gallium nitride GaN, Mg atom occupying a Ga lattice site paired with a Ga-site vacancy (MgGa–VGa), charge -1, spin 3/2, about C1 symmetry, nucleus: Ga with 4 N at 1.93 to 1.95 Å, 3.85 Å from the atom with the most spin / DD-PBE0 on HSE06 geometries (remark: the isotropic part lacks core polarization) / isotropic ⁶⁹Ga hyperfine coupling a -31.2 MHz / axial ⁶⁹Ga hyperfine coupling b (A∥ = a + 2b) -0.47 MHz